Computed values

PBEsol gives orthorhombic YLuPt2In4 (Amm2, no. 38) a density of states within about 0.2 eV of the Fermi level of 0.384 states/eV per atom.
vdW-DF-C09 predicts that tetragonal Mg4Sc5Ni (P4/mmm, no. 123) (+1% uniaxial strain along [001]) has a density of states within about 0.2 eV of the Fermi level of 1.006 states/eV per atom, an energy relative to the unstrained cell of 0.289 meV/atom and a uniaxial stress, positive in tension of 0.396 GPa.
SCAN gives tetragonal MgSc2Pb2 (P4/mbm, no. 127) a density of states within about 0.2 eV of the Fermi level of 0.469 states/eV per atom.
MN12-L gives cubic ScHfAl4 (F-43m, no. 216) a density of states within about 0.2 eV of the Fermi level of 0.305 states/eV per atom.